NiSi [No. 62], off-center O_Ni defect, MnP-type structure, 96-site supercell; r²SCAN (remark: not checked against measurements); site preference energy (by which it's more stable than O off-centre on a vacant Si site, in the Si-rich limit): 1.82 eV; site preference energy (by which it's more stable than interstitial O, in the Si-rich limit): 1.04 eV
Al [No. 225], off-center F_Al defect, supercell size: 108 sites; r²SCAN (remark: not checked against measurements); formation energy difference E_f(F_i) − E_f(this site), with any replaced atom at its bulk chemical potential: 0.28 eV